When the reaction Mo(CO)6 → MoC6O6(NH2)* (in which the surface's Si-N bond parts, with what it took from the surface in brackets) at a full inhibitor layer of butanoic acid (bound by nPrCOOH + NH2* → C4H7O2* + NH3; 4.3 per nm²), less one molecule per cell, on amorphous Si3N4 with 4.3 NH2 and 4.3 NH per nm² (1.16 nm² cell, gas at 10 Pa) is calculated with transition-state theory on ωB97M-V//r²SCAN+rVV10 (remark: not checked against measurements; its edge-sharing tetrahedra may be unusually reactive; one patch of a glass that a learned potential made; the slab has a lower form; with estimated vibrations), the log₁₀ of the net reaction rate per surface site (s⁻¹) at 150 °C, side reactions ignored is -16.0, the log₁₀ of the net reaction rate per surface site (s⁻¹) at 250 °C, side reactions ignored is -13.0 and the log₁₀ of the net reaction rate per surface site (s⁻¹) at 350 °C, side reactions ignored is -11.9.

When the reaction Ru(cymene)(chd) → Ru(cymene)* + chd* (Ru(cymene)(chd) = (1,3-cyclohexadiene)(p-cymene)ruthenium) at a full inhibitor layer of aniline (bound by aniline → C6H6N* + ½ H2; 1.9 per nm²) on Ru (0001), bare (1.57 nm² periodic slab, gas held at 10 Pa) is calculated with transition-state theory on r²SCAN+rVV10 (remark: not checked against measurements; a spectator ligand has slipped on or left its metal; from a constrained structure, not a true saddle; the product can fall back, so it assumes a further step that takes 1 s; with estimated vibrations), the log₁₀ of the net reaction rate per surface site (s⁻¹) at 150 °C, side reactions ignored is -15.9, the log₁₀ of the net reaction rate per surface site (s⁻¹) at 250 °C, side reactions ignored is -15.7 and the log₁₀ of the net reaction rate per surface site (s⁻¹) at 350 °C, side reactions ignored is -15.6.